{"compound": "4H-SiC", "space_group": "P6_3mc", "system": "Be-for-C substitution (Be_C), 4H polytype, charge -2, on the C site with 4 Si at 1.89 Å", "method": "r²SCAN", "remark": "such values missed their lab check; metastable, as the same atoms form a lower defect", "initial-state contribution to the C 1s XPS binding-energy shift from the pristine crystal, averaged over 9 atoms 3.1 Å from the defect centre [eV]": -0.91, "C 1s XPS binding energy shift from the pristine host (initial-state approximation, one atom 3.2 Å away from the defect center) [eV]": -0.89}